Simulation summary

Crystal & Case & Method & Remark & Core-level Ru 3d5/2 binding energy (from the Fermi level, calibrated to one measured line) [eV] & Core-level Ru 3d5/2 binding-energy shift (relative to the substrate's own line) [eV] \\
\hline
O-precovered Ru(0001) (0.25 ML, hcp sites, 2×2) & surface Ru atom (bonded to 9 Ru, and to O of the adsorbate; 1.1 Å below the adsorbate-free surface's top heavy atom) beside intact adsorbed AlMe2(OiPr), adsorbed at an areal density of 0.99/nm² & PBEsol ΔSCF on r2SCAN+rVV10 geometries & its lab check passed, but had no case like this & 279.81 & -0.19 \\